Relaxed structures from a DFT study of interstitial O near the interface of Al2O3 on Si(001)

They can include metastable forms and reference structures, such as a clean host or a free molecule. Learned potentials proposed many of the starting structures, and made any amorphous part.

A periodic cell (Al54H4O94Si104, charge -1, net moment 1 μB), relaxed in r2SCAN:
256
Lattice="10.8885 0 0 0 10.8885 0 0.0498 0.3116 31.9149" pbc="T T T"
O 4.066 7.139 0.135
O 9.476 7.014 0.16
Si 8.354 2.594 0.506
Si 2.933 3.117 0.506
Si 5.127 5.949 0.54
Si 10.603 5.877 0.519
Si 8.384 8.18 0.569
Si 5.875 10.566 0.555
Si 10.727 0.485 0.653
Si 3.042 8.293 0.687
Si 1.477 1.701 1.817
Si 9.479 4.262 1.819
Si 1.395 6.996 1.788
Si 6.87 1.396 1.853
Si 6.795 7.031 1.851
Si 9.55 9.739 1.883
Si 4.196 4.336 1.998
Si 4.237 9.742 2.015
Si 2.789 0.268 3.199
Si 5.572 2.892 3.215
Si 0.023 2.957 3.201
Si 8.146 5.621 3.201
Si 2.718 5.651 3.248
Si 0.085 8.374 3.195
Si 8.205 0.15 3.309
Si 5.537 8.354 3.341
Si 9.564 6.999 4.542
Si 4.156 1.58 4.589
Si 9.589 1.565 4.591
Si 1.376 4.29 4.607
Si 6.868 4.258 4.62
Si 4.108 6.991 4.615
Si 1.433 9.752 4.56
Si 6.882 9.689 4.696
Si 0.061 0.195 5.937
Si 2.763 2.92 5.945
Si 5.489 0.198 5.98
Si 8.234 2.913 5.975
Si 5.474 5.615 5.954
Si 0.026 5.654 5.952
Si 8.247 8.321 5.996
Si 2.77 8.38 5.95
Si 1.413 1.543 7.319
Si 6.862 1.554 7.339
Si 4.118 4.271 7.316
Si 9.582 4.279 7.335
Si 1.406 7.012 7.313
Si 6.847 6.966 7.33
Si 4.127 9.712 7.335
Si 9.602 9.722 7.316
Si 2.756 0.172 8.69
Si 8.232 0.177 8.685
Si 0.045 2.898 8.688
Si 5.479 2.921 8.677
Si 2.77 5.635 8.674
Si 8.211 5.619 8.697
Si 5.491 8.341 8.689
Si 0.056 8.369 8.683
Si 4.125 1.541 10.019
Si 1.409 4.267 10.031
Si 9.571 7.016 10.031
Si 6.871 9.698 10.042
Si 9.573 1.537 10.079
Si 6.85 4.258 10.055
Si 4.137 6.971 10.062
Si 1.397 9.706 10.078
Si 5.518 0.206 11.36
Si 2.752 2.876 11.379
Si 8.172 2.882 11.433
Si 0.04 5.645 11.362
Si 5.536 5.634 11.435
Si 2.76 8.323 11.414
Si 8.216 8.342 11.433
Si 0.029 0.164 11.465
Si 4.17 4.195 12.695
Si 9.535 4.315 12.702
Si 4.18 9.714 12.672
Si 1.405 1.542 12.8
Si 6.826 1.506 12.837
Si 1.381 6.957 12.776
Si 6.904 6.985 12.85
Si 9.524 9.703 12.848
Si 10.835 2.957 14.049
Si 2.82 5.535 14
Si 5.525 8.44 14.098
Si 2.852 11.016 14.064
Si 5.448 2.878 14.182
Si 8.265 5.583 14.23
Si 10.879 8.296 14.165
Si 8.142 0.16 14.273
Si 4.149 6.985 15.255
Si 1.438 4.202 15.353
Si 1.439 9.691 15.372
Si 9.489 1.67 15.516
Si 4.089 1.491 15.579
Si 6.831 4.202 15.557
Si 9.592 6.958 15.676
Si 6.755 9.699 15.721
Si 0.447 0.615 16.412
Si 2.138 2.3 16.584
Si 5.678 5.912 16.65
Si 2.675 8.149 16.618
Si 0.514 5.817 16.74
Si 7.965 8.108 17.02
Si 5.575 0.44 17.119
Si 7.955 2.719 17.068
O 1.566 7.03 17.138
O 6.842 6.917 17.279
O 6.951 1.385 17.526
H 0.119 0.326 17.837
H 4.883 5.372 17.77
O 3.6 8.708 17.805
O 2.147 2.366 18.246
O 0.429 5.04 18.172
O 8.517 8.753 18.382
O 8.325 3.323 18.494
O 5.172 0.374 18.755
Al 1.588 0.851 19.292
Al 0.976 3.631 19.275
O 1.477 10.027 19.267
Al 7.002 0.856 19.442
Al 3.735 8.236 19.463
O 8.76 0.577 19.61
O 5.43 7.58 19.619
O 0.309 2.03 19.71
O 2.417 4.653 19.661
O 5.333 4.701 19.826
Al 1.125 6.05 19.756
O 7.906 5.563 19.884
Al 8.633 9.585 19.945
O 2.235 7.464 19.989
Al 6.242 6.107 20.075
O 10.674 7.223 20.083
Al 7.68 3.733 20.185
O 6.58 2.289 20.321
O 6.899 10.116 20.314
Al 0.845 8.78 20.354
Al 4.397 0.199 20.455
O 2.852 1.044 20.53
O 0.106 4.726 20.509
Al 3.851 4.406 20.611
Al 9.808 1.537 20.661
Al 9.152 6.541 20.735
O 4.269 9.382 20.702
O 10.161 9.62 20.804
Al 6.012 8.68 20.982
O 8.093 8.052 21.092
O 9.086 3.077 21.202
O 4.104 3.001 21.655
O 6.12 6.585 21.811
O 5.253 0.702 21.923
Al 2.682 1.97 22.046
O 3.414 5.496 22.023
O 10.556 0.878 22.088
Al 5.84 2.483 22.095
O 6.937 4.028 22.06
O 1.359 9.186 22.117
O 1.463 3.26 22.206
Al 10.523 4.342 22.166
O 9.099 5.622 22.279
Al 10.595 9.976 22.534
O 6.208 9.102 22.74
Al 4.673 6.428 22.783
O 7.391 1.632 22.904
Al 8.187 8.382 22.902
Al 6.679 10.9 22.908
Al 8.335 3.095 23
Al 2.193 4.653 23.008
O 0.737 5.606 23.047
Al 7.226 5.534 23.13
O 9.983 8.259 23.18
O 8.349 10.162 23.237
O 2.035 0.971 23.321
O 3.984 7.914 23.273
Al 2.429 8.719 23.396
O 10.08 3.106 23.502
Al 0.295 1.653 23.65
O 5.359 2.721 23.987
O 5.49 5.518 24.005
Al 10.892 6.954 23.957
O 7.632 7.113 24.005
O 7.94 4.309 24.338
Al 4.975 9.163 24.273
O 10.681 10.774 24.282
O 3.005 3.977 24.383
O 5.789 10.794 24.514
O 1.461 7.82 24.582
O 3.231 9.811 24.568
Al 4.744 4.167 24.754
Al 9.058 10.453 24.854
Al 2.181 0.391 25.062
Al 5.1 1.392 25.079
O 10.224 6.115 25.342
O 0.995 1.941 25.393
O 3.456 1.506 25.568
Al 8.831 5.06 25.618
Al 7.351 7.661 25.706
O 5.647 8.255 25.673
O 8.51 9.026 25.715
Al 2.292 3.083 25.881
O 8.498 0.597 26.188
Al 1.926 8.326 26.252
O 1.815 4.879 26.367
O 1.479 10.127 26.418
O 4.487 4.38 26.515
O 7.718 6.092 26.518
O 5.815 1.985 26.596
O 9.845 4.199 26.802
O 3.394 7.362 26.828
Al 0.3 5.62 26.868
Al 7.302 1.352 27.196
Al 3.241 5.587 27.15
O 0.693 7.442 27.168
Al 5.096 8.065 27.45
Al 8.211 9.745 27.39
O 2.835 2.784 27.608
Al 4.676 2.866 27.707
O 7.232 8.285 27.685
Al 0.443 10.855 27.693
O 9.949 9.716 27.935
Al 9.654 2.935 27.957
O 7.926 2.652 28.145
O 10.577 1.476 28.304
Al 7.573 6.605 28.255
O 7.03 10.877 28.253
O 5.642 6.561 28.358
O 4.651 9.417 28.399
Al 10.621 8.118 28.494
O 0.509 5.228 28.626
O 9.36 6.964 28.755
O 4.421 1.369 28.898
O 3.207 5.306 28.944
O 1.8 11.022 28.907
Al 2.669 1.679 28.952
O 5.561 3.8 28.975
Al 5.408 10.754 29.146
O 7.971 5.195 29.321
Al 7.247 3.626 29.506
Al 4.916 5.402 29.465
O 9.861 3.47 29.638
Al 9.822 5.355 29.556
O 0.663 8.581 29.825
O 1.586 2.75 29.938
Al 1.694 4.682 29.881
Al 10.838 2.045 30.11
Al 1.441 9.982 30.318
O 5.744 10.85 30.88
O 0.364 0.412 31.003
O 0.057 5.516 30.975
O 7.496 3.116 31.125
O 5.557 5.583 31.053
H 7.939 9.029 31.188
O 2.471 4.634 31.472
O 2.644 9.653 31.468
H 3.83 2.422 31.696
O 9.773 2.001 31.877

A periodic cell (Al54H4O94Si104, charge -1, net moment 1 μB), relaxed in r2SCAN:
256
Lattice="10.8885 0 0 0 10.8885 0 0.0498 0.3116 31.9149" pbc="T T T"
O 1.5 4.253 0.024
Si 4.956 6.019 0.43
Si 0.265 5.269 0.547
Si 7.727 8.949 0.513
Si 5.968 10.539 0.467
Si 8.388 2.594 0.579
Si 10.705 0.439 0.677
Si 2.611 3.199 0.694
Si 2.952 8.267 0.71
Si 6.598 7.232 1.593
Si 1.349 6.961 1.846
Si 6.855 1.384 1.861
Si 1.498 1.51 1.93
Si 9.714 4.04 1.94
Si 9.483 9.709 1.879
Si 4.135 4.388 1.975
O 7.627 6.043 2.031
Si 4.316 9.657 1.967
Si 2.872 0.122 3.23
Si 5.527 2.878 3.178
Si 10.892 8.307 3.201
Si 8.206 0.152 3.35
Si 8.409 5.377 3.309
Si 2.716 5.663 3.322
Si 0.126 2.755 3.367
Si 5.548 8.309 3.389
Si 4.176 1.531 4.602
Si 6.889 4.166 4.632
Si 9.59 6.939 4.632
Si 1.429 9.657 4.56
Si 9.596 1.469 4.71
Si 1.427 4.23 4.673
Si 4.133 6.95 4.679
Si 6.908 9.652 4.729
Si 0.093 0.096 5.992
Si 5.513 0.161 6.008
Si 8.231 2.843 6.038
Si 2.805 2.858 5.993
Si 0.066 5.591 6.016
Si 5.518 5.558 5.975
Si 2.77 8.322 5.992
Si 8.255 8.272 6.043
Si 1.432 1.487 7.353
Si 6.875 1.49 7.401
Si 4.163 4.214 7.35
Si 9.587 4.23 7.376
Si 6.861 6.916 7.369
Si 1.437 6.951 7.374
Si 9.629 9.645 7.372
Si 4.13 9.678 7.357
Si 2.774 0.131 8.724
Si 8.26 0.12 8.721
Si 0.061 2.846 8.71
Si 5.506 2.871 8.721
Si 2.807 5.574 8.705
Si 8.229 5.58 8.732
Si 0.082 8.304 8.732
Si 5.498 8.298 8.703
Si 4.141 1.499 10.055
Si 9.594 1.492 10.109
Si 1.427 4.216 10.053
Si 6.872 4.217 10.089
Si 4.157 6.928 10.088
Si 9.587 6.969 10.073
Si 6.887 9.646 10.063
Si 1.416 9.665 10.111
Si 5.544 0.165 11.371
Si 2.763 2.832 11.397
Si 8.197 2.841 11.449
Si 0.066 5.601 11.378
Si 2.777 8.278 11.428
Si 0.053 0.13 11.486
Si 5.56 5.602 11.451
Si 8.229 8.303 11.451
Si 4.179 4.166 12.698
Si 9.555 4.282 12.714
Si 4.202 9.672 12.675
Si 1.422 1.51 12.826
Si 6.848 1.47 12.847
Si 1.395 6.923 12.793
Si 6.923 6.951 12.869
Si 9.536 9.672 12.861
Si 2.837 5.508 14.002
Si 10.857 2.933 14.053
Si 5.544 8.409 14.098
Si 2.874 10.977 14.053
Si 5.465 2.847 14.164
Si 8.29 5.56 14.229
Si 10.89 8.265 14.165
Si 8.165 0.14 14.282
Si 4.162 6.961 15.258
Si 1.456 4.184 15.359
Si 1.454 9.661 15.363
Si 9.512 1.656 15.526
Si 6.841 4.184 15.532
Si 4.109 1.461 15.553
Si 9.607 6.936 15.688
Si 6.775 9.671 15.717
Si 0.482 0.599 16.4
Si 2.169 2.278 16.552
Si 5.699 5.893 16.637
Si 2.682 8.125 16.609
Si 0.53 5.802 16.745
Si 7.963 2.722 17.035
Si 7.974 8.087 17.028
Si 5.598 0.422 17.08
O 1.589 7.005 17.184
O 6.853 6.89 17.317
O 6.969 1.378 17.514
H 0.172 0.312 17.835
H 4.9 5.346 17.751
O 3.597 8.723 17.791
O 2.201 2.359 18.225
O 0.426 5.036 18.198
O 8.511 8.743 18.406
O 8.285 3.341 18.475
O 5.198 0.371 18.73
Al 1.075 3.625 19.221
Al 1.611 0.852 19.252
O 1.511 10.024 19.287
Al 7.019 0.89 19.394
Al 3.728 8.277 19.448
O 8.782 0.611 19.598
O 2.515 4.676 19.57
O 5.43 7.625 19.598
O 0.347 2.055 19.672
Al 1.167 6.05 19.722
O 5.442 4.694 19.823
O 7.93 5.619 19.853
Al 8.647 9.641 19.927
Al 6.268 6.167 20.006
O 2.254 7.474 20.008
Al 7.623 3.782 20.13
O 10.696 7.208 20.084
O 6.582 2.293 20.316
Al 0.862 8.779 20.35
O 6.91 10.174 20.331
Al 4.434 0.21 20.404
O 2.889 1.052 20.493
Al 9.833 1.61 20.613
Al 3.916 4.428 20.552
O 0.301 4.679 20.569
Al 9.126 6.64 20.691
O 4.282 9.404 20.703
O 10.172 9.627 20.802
Al 6.023 8.717 20.967
O 8.081 8.111 21.086
O 9.072 3.142 21.155
O 4.134 3.038 21.616
O 6.114 6.616 21.772
O 5.219 0.735 21.922
O 10.61 0.936 22.035
Al 2.814 1.904 22.042
O 6.931 4.058 22.05
O 3.414 5.497 21.985
Al 5.85 2.501 22.055
Al 10.437 4.438 22.125
O 1.38 9.214 22.11
O 9.089 5.699 22.225
O 1.524 3.11 22.368
Al 10.646 10.04 22.508
Al 4.657 6.469 22.734
O 6.214 9.137 22.738
O 7.368 1.67 22.904
Al 8.21 8.446 22.883
Al 6.667 10.932 22.896
Al 8.326 3.121 22.961
Al 2.177 4.644 22.95
O 0.723 5.604 23.047
Al 7.224 5.58 23.083
O 9.998 8.308 23.176
O 2.183 0.893 23.326
O 3.983 7.962 23.259
O 8.348 10.218 23.252
O 10.071 3.177 23.438
Al 2.431 8.77 23.403
Al 0.43 1.817 23.495
Al 10.906 6.99 23.934
O 5.294 2.734 23.957
O 5.487 5.576 23.977
O 7.656 7.152 23.955
O 10.749 10.825 24.238
O 7.949 4.352 24.301
Al 4.985 9.18 24.269
O 2.994 4.126 24.403
O 5.735 10.831 24.496
O 1.465 7.843 24.566
Al 4.75 4.208 24.691
O 3.205 9.76 24.721
Al 9.134 10.491 24.834
Al 2.153 0.454 25.08
Al 5.081 1.429 25.082
O 1.043 2.063 25.282
O 10.246 6.164 25.346
Al 8.867 5.068 25.582
Al 7.402 7.685 25.642
O 5.713 8.296 25.644
O 3.453 1.586 25.703
O 8.554 9.055 25.702
Al 2.307 3.179 25.84
O 8.56 0.617 26.189
Al 1.997 8.449 26.186
O 7.726 6.106 26.443
O 1.433 10.231 26.425
O 4.478 4.347 26.471
O 1.836 4.937 26.497
O 5.887 2.034 26.55
O 3.465 7.447 26.749
O 9.865 4.229 26.803
Al 0.278 5.749 26.898
Al 3.367 5.71 27.036
Al 7.359 1.385 27.179
O 0.792 7.528 27.167
Al 5.181 8.116 27.41
Al 8.226 9.762 27.365
O 2.698 2.916 27.727
Al 4.718 2.872 27.656
O 7.252 8.297 27.683
Al 0.403 10.873 27.73
Al 9.671 2.992 27.995
O 9.937 9.73 27.963
O 7.962 2.654 28.193
O 5.655 6.544 28.235
Al 7.617 6.596 28.17
O 7.042 10.899 28.211
O 10.614 1.531 28.323
O 4.682 9.428 28.383
O 9.436 6.897 28.547
Al 10.646 8.136 28.477
O 4.405 1.363 28.723
O 0.514 5.232 28.668
O 3.303 5.285 28.816
Al 2.681 1.553 28.93
O 5.599 3.775 28.944
Al 1.897 4.199 28.904
O 1.789 10.944 28.921
Al 5.434 10.778 29.104
O 7.957 5.232 29.293
Al 4.987 5.402 29.375
Al 7.28 3.647 29.549
Al 9.815 5.416 29.632
O 9.91 3.524 29.68
O 1.638 2.689 29.904
O 0.593 8.566 29.872
Al 10.834 2.077 30.186
Al 1.376 9.957 30.367
O 5.626 11.027 30.819
O 0.351 0.426 31.003
O 5.462 5.585 30.994
H 8.2 8.925 31.032
O 7.566 3.213 31.181
O 10.303 5.977 31.195
H 3.47 2.9 31.515
O 2.535 9.707 31.57
O 9.787 1.986 31.883
O 3.825 7.368 31.868

A periodic cell (Al54H4O94Si104), relaxed in r2SCAN:
256
Lattice="10.8885 0 0 0 10.8885 0 0.0498 0.3116 31.9149" pbc="T T T"
O 4.01 7.098 0.078
Si 8.413 2.466 0.424
Si 0.422 5.284 0.368
Si 2.67 3.207 0.549
Si 5.099 5.956 0.535
Si 6.007 10.467 0.485
Si 10.714 0.353 0.596
Si 3.053 8.289 0.677
Si 7.714 8.796 0.652
Si 9.86 3.928 1.595
Si 6.872 1.38 1.821
Si 1.421 1.601 1.824
Si 1.4 6.975 1.774
Si 6.668 7.119 1.898
Si 9.497 9.684 1.877
Si 4.093 4.374 1.961
Si 4.28 9.747 1.973
O 8.941 5.18 2.093
Si 5.513 2.877 3.132
Si 2.816 0.228 3.171
Si 0.018 8.305 3.163
Si 8.207 0.162 3.321
Si 0.064 2.826 3.313
Si 2.702 5.686 3.295
Si 8.032 5.841 3.275
Si 5.445 8.387 3.418
Si 1.399 9.717 4.506
Si 4.136 1.585 4.572
Si 1.372 4.288 4.631
Si 6.824 4.266 4.556
Si 9.53 7.049 4.635
Si 9.557 1.522 4.665
Si 4.07 6.996 4.684
Si 6.867 9.708 4.713
Si 0.057 0.153 5.954
Si 5.469 0.216 5.985
Si 2.761 2.923 5.96
Si 8.187 2.929 5.962
Si 5.466 5.608 5.964
Si 10.886 5.644 5.973
Si 2.715 8.385 5.972
Si 8.221 8.371 6.059
Si 1.403 1.533 7.318
Si 6.838 1.569 7.349
Si 4.113 4.269 7.335
Si 9.545 4.274 7.341
Si 1.373 7.007 7.337
Si 6.831 6.966 7.345
Si 4.099 9.721 7.333
Si 9.598 9.732 7.37
Si 2.743 0.175 8.702
Si 8.219 0.2 8.703
Si 0.023 2.89 8.683
Si 5.467 2.926 8.7
Si 2.757 5.636 8.683
Si 8.195 5.622 8.713
Si 5.465 8.345 8.69
Si 0.037 8.359 8.719
Si 4.112 1.541 10.033
Si 1.391 4.262 10.029
Si 6.855 9.702 10.041
Si 9.562 1.546 10.097
Si 6.839 4.262 10.073
Si 4.122 6.974 10.072
Si 9.553 7.01 10.056
Si 1.387 9.707 10.093
Si 5.509 0.207 11.369
Si 2.737 2.877 11.385
Si 8.165 2.889 11.449
Si 0.03 5.639 11.373
Si 5.524 5.641 11.445
Si 2.75 8.325 11.426
Si 8.198 8.347 11.442
Si 0.019 0.166 11.476
Si 4.159 4.197 12.698
Si 9.529 4.317 12.717
Si 4.174 9.713 12.68
Si 1.397 1.543 12.809
Si 6.82 1.507 12.844
Si 1.373 6.956 12.783
Si 6.894 6.989 12.861
Si 9.514 9.703 12.855
Si 2.814 5.537 14.006
Si 10.832 2.959 14.058
Si 5.518 8.443 14.108
Si 2.847 11.017 14.069
Si 5.442 2.881 14.184
Si 8.259 5.588 14.239
Si 10.872 8.296 14.172
Si 8.137 0.162 14.28
Si 4.144 6.985 15.26
Si 1.437 4.204 15.359
Si 1.434 9.692 15.377
Si 9.489 1.669 15.521
Si 4.091 1.489 15.579
Si 6.825 4.203 15.562
Si 9.591 6.957 15.684
Si 6.754 9.697 15.727
Si 0.448 0.617 16.418
Si 2.144 2.3 16.583
Si 2.674 8.152 16.622
Si 0.516 5.82 16.748
Si 5.675 5.915 16.656
Si 7.966 8.107 17.025
Si 5.582 0.441 17.12
Si 7.959 2.722 17.067
O 1.565 7.035 17.149
O 6.843 6.915 17.285
O 6.959 1.385 17.527
H 0.125 0.329 17.844
H 4.876 5.381 17.777
O 3.61 8.711 17.801
O 2.17 2.366 18.243
O 0.442 5.039 18.18
O 8.524 8.756 18.383
O 8.333 3.323 18.493
O 5.186 0.372 18.757
Al 1.606 0.851 19.286
Al 1.005 3.631 19.268
O 1.498 10.027 19.261
Al 7.021 0.859 19.438
Al 3.752 8.241 19.459
O 8.781 0.581 19.609
O 5.448 7.586 19.614
O 0.331 2.035 19.704
O 2.448 4.655 19.652
O 5.371 4.697 19.826
Al 1.15 6.05 19.753
O 7.931 5.567 19.879
Al 8.654 9.593 19.941
O 2.257 7.465 19.992
Al 6.267 6.115 20.06
O 10.698 7.221 20.081
Al 7.692 3.738 20.18
O 6.6 2.288 20.325
Al 0.867 8.78 20.346
O 6.92 10.124 20.322
O 2.87 1.042 20.527
O 0.151 4.72 20.521
Al 4.415 11.087 20.45
Al 3.88 4.41 20.601
Al 9.832 1.545 20.654
Al 9.172 6.547 20.725
O 4.287 9.383 20.703
O 10.184 9.622 20.801
Al 6.029 8.684 20.976
O 8.118 8.056 21.084
O 9.104 3.082 21.203
O 4.125 3.006 21.648
O 6.144 6.587 21.801
O 5.265 0.706 21.923
Al 2.716 1.964 22.04
O 3.436 5.491 22.024
O 10.6 0.889 22.075
Al 5.859 2.484 22.086
O 6.957 4.029 22.064
O 1.388 9.196 22.111
O 1.484 3.237 22.245
Al 10.532 4.348 22.165
O 9.12 5.629 22.271
Al 10.632 9.989 22.522
O 6.229 9.107 22.735
Al 4.696 6.433 22.771
O 7.403 1.637 22.913
Al 8.224 8.39 22.882
Al 6.699 10.903 22.895
Al 8.355 3.093 22.997
Al 2.21 4.654 23.004
Al 7.255 5.537 23.116
O 0.753 5.603 23.054
O 10.015 8.27 23.183
O 8.373 10.169 23.223
O 2.089 0.972 23.333
O 4.008 7.919 23.264
Al 2.457 8.726 23.387
O 10.098 3.109 23.505
Al 0.339 1.675 23.628
O 5.354 2.725 23.975
O 5.515 5.53 24.002
Al 10.92 6.96 23.956
O 7.665 7.119 23.977
O 7.974 4.314 24.339
Al 5.004 9.167 24.254
O 10.713 10.79 24.268
O 3.01 4.022 24.415
O 5.812 10.799 24.509
O 1.497 7.817 24.575
O 3.258 9.803 24.585
Al 4.764 4.178 24.737
Al 9.093 10.452 24.832
Al 2.22 0.403 25.062
Al 5.132 1.398 25.074
O 1.029 1.957 25.396
O 10.263 6.132 25.359
O 3.494 1.517 25.618
Al 8.876 5.065 25.613
Al 7.377 7.66 25.662
O 5.679 8.258 25.651
O 8.539 9.023 25.7
Al 2.311 3.105 25.887
O 8.554 0.588 26.182
Al 1.977 8.343 26.228
O 1.492 10.135 26.389
O 4.519 4.376 26.509
O 1.834 4.892 26.458
O 7.723 6.088 26.474
O 5.885 2.011 26.571
O 3.441 7.368 26.824
O 9.891 4.254 26.862
Al 0.316 5.675 26.914
Al 3.313 5.609 27.13
Al 7.364 1.361 27.178
O 0.757 7.463 27.177
Al 5.153 8.079 27.426
Al 8.235 9.742 27.363
O 2.84 2.82 27.639
Al 4.714 2.858 27.672
O 7.238 8.288 27.671
Al 0.445 10.851 27.651
O 9.968 9.714 27.933
Al 9.716 2.971 27.998
O 8.001 2.645 28.154
Al 7.599 6.598 28.195
O 7.068 10.882 28.226
O 10.617 1.482 28.308
O 5.67 6.55 28.323
O 4.677 9.411 28.386
Al 10.644 8.119 28.48
O 9.387 6.935 28.61
O 0.546 5.292 28.75
O 4.463 1.347 28.813
Al 2.724 1.58 28.871
O 1.826 10.959 28.85
O 5.603 3.775 28.955
O 3.298 5.248 28.957
Al 5.456 10.746 29.111
O 7.97 5.197 29.295
Al 5.017 5.388 29.445
Al 7.279 3.611 29.482
Al 1.825 4.453 29.592
Al 9.789 5.423 29.601
O 9.978 3.496 29.692
O 0.669 8.536 29.834
O 1.669 2.653 29.907
Al 10.874 1.974 30.103
Al 1.5 9.919 30.27
O 5.721 10.904 30.835
O 0.469 0.35 30.979
O 7.525 3.085 31.088
O 5.554 5.558 31.067
O 10.347 6.036 31.137
H 8.153 8.659 31.196
O 2.692 9.638 31.44
H 3.606 2.87 31.463
O 1.788 4.694 31.503
O 9.719 1.77 31.73
